The band of the symmetric Ir-N stretch of NH2 bonded to two Ir (2 modes per cell) at the reacting site after the step N2H4 → NH2* + NH2* (N2H4 dissociates at its N-N bond) on Ir(111) with no preadsorbed species (slab model with a cell area of 1.0 nm²) was studied in GGA-PBEsol (remark: not checked against measurements; the product may have lower forms), where its infrared intensity (per cell, field normal to the surface) equals 0.0 km/mol.
The C(i)–Be(C) complex in C (Fd-3m) (q = -1, S = 1/2, approximately C1 symmetry) was studied in HSE06 hybrid DFT (remark: this charge is never the stable one), where its net spin on all the Be atoms equals 0.01 electrons and its net spin on all the C atoms equals 0.99 electrons.